First-principles data

- triclinic Zn5K12GeS12 (001) (space group P1, #1): r2SCAN surface energy 0.25 J/m2
- trigonal ZnB4N4 (space group P-3m1, #164), neutral missing nitrogen atom: r2SCAN change of the net moment by a vacancy 0.00 μB
- orthorhombic Zr2HfC3 (130) (space group Immm, #71): r2SCAN work function 4.08 eV
- monoclinic Zr4As2O13 (001) (space group C2, #5): r2SCAN surface energy 0.83 J/m2
- monoclinic Al16LiTe8S16 (space group Cm, #8): r2SCAN formation energy -1.01 eV/atom
- hexagonal PdBiTe (20-23) (space group P63/mmc, #194): r2SCAN+rVV10 (remark: perhaps lowered by a distortion) surface energy 0.14 J/m2
- Cd14SnTe16 (space group I-42m), (103) surface: r2SCAN+rVV10 (remark: perhaps lowered by a distortion) surface energy 0.36 J/m2
- tetragonal Sn2AgY (111) (space group P4/mmm, #123), slab: large: the study of adsorption in BEEF-vdW (on RPBE's structures) spread of the adsorption energy of H over BEEF-vdW's ensemble 0.11 eV, spread of the adsorption energy of CO over BEEF-vdW's ensemble 0.12 eV, spread of the adsorption energy of H less that of CO over BEEF-vdW's ensemble 0.12 eV